Calculated properties

r²SCAN run on monoclinic ordered Ga0.4Al0.6As in Cm, monoclinic finished: separation of the closest pair of atoms = 2.453 Å
GGA-PBEsol run on monoclinic TaVO5 in P21/m, monoclinic finished: separation of the closest pair of atoms = 1.589 Å
r²SCAN run on monoclinic ordered In0.75Ga0.25P in Cm, monoclinic finished: separation of the closest pair of atoms = 2.394 Å
GGA-PBE run on MnFeB8 in P2/m finished: separation of the closest pair of atoms = 1.706 Å
GGA-PBEsol run on monoclinic AgCuSnSe3 in Cm, monoclinic finished: separation of the closest pair of atoms = 2.373 Å
GGA-PBEsol run on monoclinic TiIrSi2 in P21/m, monoclinic finished: separation of the closest pair of atoms = 2.421 Å
GGA-PBE run on Ti3CuAl2 in P2/m finished: separation of the closest pair of atoms = 2.696 Å
r²SCAN run on TiNbCN in C2/m finished: separation of the closest pair of atoms = 2.124 Å
GGA-PBE run on LaLuS3 in P21/m finished: separation of the closest pair of atoms = 2.648 Å
GGA-PBEsol run on Bi3SbSeTe5 in Cm finished: separation of the closest pair of atoms = 2.839 Å
GGA-PBEsol run on monoclinic MgCd3S2Se2 in Cm, monoclinic finished: separation of the closest pair of atoms = 2.438 Å
GGA-PBE run on monoclinic ordered FeGe0.5Si0.5 in P21, monoclinic finished: separation of the closest pair of atoms = 2.299 Å